Computed values

When La$_2$ZrScBiSb (space group Imm2) is calculated with DFT (r2SCAN), the cell volume per atom is 29 Å³/atom.